DFT results

| compound | space group | method | remark | formation energy per atom [eV per atom] | measured |
|---|---|---|---|---|---|
| C₂H₆Mg | P2₁/c | HSE06+D3(BJ) | doubtful: it includes the strain energy of another functional's geometry | -0.1 | - |
| BaOsF₆ | R3̄m | HSE | - | -2.7 | - |
| SrPd₂ZnAl | I4̄m2 | TM | - | -0.5 | - |
| C₅H₄Cl₂OS₂ | C2/c | rVV10 | - | -0.3 | - |
| Sr2Al3GaSe8 | Pm | MACE-MPA-0 (machine-learned potential) | - | -1.2 | - |
| corundum-type V2O3 | R-3c | r²SCAN | - | -2.7 | formation enthalpy = -1228 kJ/mol (298 K) |
| CeNi₂In | Fm3̄m | optPBE-vdW | - | -0.3 | - |
| MnCrF₆ | R3̄ | r²SCAN | doubtful | -2.9 | - |
| VPt4Ni3Si4 | Pm | r²SCAN | - | -0.6 | - |
| monoclinic Cs₂CdI₄ | P2₁/m | PET-MAD-S 1.6+D3(BJ) (machine-learned potential) | - | -1.6 | - |
| CdSnZn₂Te₄ | C2/m | BLYP | doubtful: it includes the strain energy of another functional's geometry | -0.2 | - |
| Cd₅MgTe₅S | Cm | AM05 | doubtful: it includes the strain energy of another functional's geometry | -0.4 | - |
| Ce2AgAuSi2 | P3m1 | GGA-PBEsol | - | -0.6 | - |
| Cd₄MnPd₅ | P4/mmm | r²SCAN | not the ground state | -0.5 | - |
| FeCo₂Ni | P4/mmm | vdW-DF-cx | doubtful: it includes the strain energy of another functional's geometry | 0.0 | - |
| HfTa₂S₂Se₄ | P3m1 | HSE06+D3(BJ) | doubtful: it includes the strain energy of another functional's geometry | -1.1 | - |